{"compound": "diamond (Fd-3m) with 0.781% of the C atoms replaced by As (1.4×10²¹ cm⁻³)", "system": "periodically repeated neutral dopants, lattice constants fixed at the undoped r2SCAN values, no SOC", "method": "TASK on r2SCAN geometries", "remark": "not checked against measurements", "number of free electrons donated by each dopant atom": 1}
{"compound": "oxidation of the Si-Si linkage in SiH(SiH3)(OH)-SiH3 (a molecular model of silicon) in aqueous media with H2SO5 as the oxidant", "system": "3 extra explicit H2O, preassociated etchant at 1 mol/L, multistep oxidation", "method": "ωB97M-V/C-PCM//B3LYP-D4", "remark": "this method missed its lab check", "relative Gibbs energy of the pre-reactive complex (25 °C, separated reactants as zero) [kJ/mol]": 16.5, "ΔG‡(TS1) vs. separated reactants (Si–O formation + H transfer, 25 °C) [kJ/mol]": 65.5, "Gibbs free energy change for forming the intermediate adduct from the separated reactants at 25 °C [kJ/mol]": 42.2, "G_rel of the product complex (25 °C, reference: infinitely separated reactants) [kJ/mol]": -521.7}